- monoclinic HfO2 in P21/c, F on O's site next to F on O's site, charge -1, spin 1/2, on the O site with 3 Hf at a mean 2.08 Å and the O site with 3 Hf at a mean 2.08 Å, about C1 symmetry, nucleus: Hf with 7 O at 2.07 to 2.24 Å, 3.34 Å from the atom with the most spin: DD-PBE0 on HSE06 geometries (remark: hardly checked against measurements for such a metal; the orbital term is left out, and may be large; the isotropic part lacks core polarization) isotropic hyperfine coupling constant of ¹⁷⁷Hf 15.8 MHz, ¹⁷⁷Hf dipolar HFC A_dip (A∥ = A_iso + 2A_dip) 1.67 MHz